Crystal & System & Method & pre-reaction HOMO level of the slab relative to E$_{vac}$ [eV] & pre-reaction slab LUMO (vs. vacuum) [eV] & Highest occupied orbital energy E$_{HOMO}$ of the reacted slab (vacuum level at zero, any gaseous product desorbed) [eV] & Position of the reacted slab's lowest empty electronic state relative to E$_{vac}$ after release of any product gas [eV] \\
\hline
α-cristobalite SiO2(101) with 4.9 single silanols per nm² & reaction O-H* + SiMe(NMe2)3 → O-SiMe(NMe2)2* + HNMe2 (first ligand exchange), 1.63 nm² cell & r2SCAN+rVV10 & -8.31 & -1.60 & -5.25 & -1.29 \\